First-principles data

[PBEsol+DMFT] tetragonal BaPd2Au4 in I4/mmm, point defect V_Au^×, cell size N_atoms = 28: maximum PM-phase persistent d-shell moment = 0.017 μ_B, maximum equal-time d-shell moment = 0.605 μ_B
[PBEsol+DMFT] tetragonal Sc2CoIn(1 1 0) in P4/mmm, 6.7 Å thick: maximum PM-phase persistent d-shell moment = 0.557 μ_B, maximum equal-time d-shell moment = 1.543 μ_B, quasiparticle mass enhancement = 1.242
[PBEsol+DMFT] orthorhombic Cu2MnZrS4 in Fmm2, point defect Cu_Zr^×, cell size N_atoms = 32: maximum PM-phase persistent d-shell moment = 4.656 μ_B, maximum equal-time d-shell moment = 4.695 μ_B
[PBEsol+DMFT] tetragonal BaMnFeP2 in I-4m2, point defect Cl_P, site fraction 1/10: maximum PM-phase persistent d-shell moment = 0.887 μ_B, maximum equal-time d-shell moment = 2.148 μ_B
[PBEsol+DMFT] AgNiO2, (100)-cut slab, ca. 10 Å thick, in the ordered crystal's own setting: maximum PM-phase persistent d-shell moment = 1.158 μ_B, maximum equal-time d-shell moment = 1.462 μ_B
[PBEsol+DMFT] tetragonal CoGa2S4 in I-4, point defect In_Co, 20% In doping: maximum PM-phase persistent d-shell moment = 2.766 μ_B, maximum equal-time d-shell moment = 2.820 μ_B
[PBEsol+DMFT] monoclinic MnAlTe4 in P2/m, two-dimensional crystal, layer number N = 1: maximum PM-phase persistent d-shell moment = 3.213 μ_B, maximum equal-time d-shell moment = 3.422 μ_B
[PBEsol+DMFT] ScRhIn5 in P4/mmm, neutral Rh vacancy, 28-atom cell: maximum PM-phase persistent d-shell moment = 0.055 μ_B, maximum equal-time d-shell moment = 1.127 μ_B
[PBEsol+DMFT] tetragonal TiAu2Ga in P4/mmm, point defect V_Au^×, cell size N_atoms = 32: maximum PM-phase persistent d-shell moment = 0.519 μ_B, maximum equal-time d-shell moment = 1.700 μ_B
[PBEsol+DMFT] cubic Ca2PdO4 in Fd-3m: maximum PM-phase persistent d-shell moment = 1.190 μ_B, maximum equal-time d-shell moment = 1.652 μ_B, quasiparticle mass enhancement = 2.055
[PBEsol+DMFT] cubic Cs2RbFeF6 in Fm-3m, point defect Co_Fe, site fraction 1/4: maximum PM-phase persistent d-shell moment = 4.806 μ_B, maximum equal-time d-shell moment = 4.825 μ_B
[PBEsol+DMFT] trigonal NiCu3Al2 in P3m1, point defect Zn_Al (site 1 of 4), 25% Zn doping: maximum PM-phase persistent d-shell moment = 0.271 μ_B, maximum equal-time d-shell moment = 1.013 μ_B
[PBEsol+DMFT] tetragonal ScPtPdZn(1 0 0) in I-4m2, 4.1 Å thick: maximum PM-phase persistent d-shell moment = 0.009 μ_B, maximum equal-time d-shell moment = 0.633 μ_B, quasiparticle mass enhancement = 1.004
[PBEsol+DMFT] cubic Ba2NbMoO6 in Fm-3m: maximum PM-phase persistent d-shell moment = 2.608 μ_B, maximum equal-time d-shell moment = 2.821 μ_B
[PBEsol+DMFT] D03 Mn3Si, point defect Ir_Mn (next to 8 Mn), 16.7% Ir doping: maximum PM-phase persistent d-shell moment = 1.403 μ_B, maximum equal-time d-shell moment = 2.351 μ_B
[PBEsol+DMFT] Ca3RhGa3Ge2 in P-62m: maximum PM-phase persistent d-shell moment = 0.047 μ_B, maximum equal-time d-shell moment = 1.106 μ_B